DFT results

- Al2Ni3Co3Nb4 in Pm: HSE06 hybrid DFT electronic density of states near the Fermi level (within about 0.4 eV) 0.747 states/eV per atom
- Nb2Mo2S3Se5 in P3m1, As substituting for Se (site 2 of 5), 1 in 15: r2SCAN+SOC electronic density of states near the Fermi level (within about 0.4 eV) 0.544 states/eV per atom
- AuPtCa2 in Amm2: HSE12 electronic density of states near the Fermi level (within about 0.4 eV) 0.304 states/eV per atom
- AlTi2Sr3O9 in P-3m1: optB88-vdW electronic density of states near the Fermi level (within about 0.4 eV) 0.385 states/eV per atom
- MoRuGe2 in P21: optB88-vdW electronic density of states near the Fermi level (within about 0.4 eV) 0.714 states/eV per atom, energy of mixing ΔE_mix (reference states: RuGe and MoGe, both in space group P213) 16.72 meV atom⁻¹
- Ti2Mn2Rh2GaAl in P-4m2, neutral Al-on-Ga antisite, 32-atom cell: r2SCAN meta-GGA (remark: doubtful: the cells may be in different spin or electronic states, so their differences needn't come from the stated change) electronic density of states near the Fermi level (within about 0.4 eV) 0.534 states/eV per atom, spin polarisation in the vicinity of the Fermi level -59.94 %, net magnetic moment of the simulation cell (spin only) 8.234 μB, max. atomic spin moment ms 1.645 μB
- Pt2La3Si4 in C2/m, neutral La-on-Pt antisite, supercell size: 27 atoms: r2SCAN meta-GGA electronic density of states near the Fermi level (within about 0.4 eV) 0.522 states/eV per atom
- PtTe in R-3m, Se substituting for Pt, 1 in 14: rev-vdW-DF2 electronic density of states near the Fermi level (within about 0.4 eV) 0.474 states/eV per atom
- Ti2HfSi2 in P4/mbm, neutral Hf-on-Ti antisite, supercell size: 30 atoms: GGA-PBEsol electronic density of states near the Fermi level (within about 0.4 eV) 0.678 states/eV per atom
- Ga3Co4Mg in R-3m, Ge dopant on a Ga site (8-fold site), 1 out of 12: HSE06 hybrid DFT electronic density of states near the Fermi level (within about 0.4 eV) 0.168 states/eV per atom
- Cu4RhCa in F-43m, Ni dopant on a Cu site, 1 out of 16: GGA-PBEsol electronic density of states near the Fermi level (within about 0.4 eV) 0.465 states/eV per atom
- WVO5 in C2/c: r2SCAN meta-GGA electronic density of states near the Fermi level (within about 0.4 eV) 0.384 states/eV per atom